Simulation summary

[MS2] Fr₃CsPt₂H₄ [No. 38]: energy of mixing from Fr2PtH2 and Cs2PtH2 in the I4/mmm structure = 0.138 meV/atom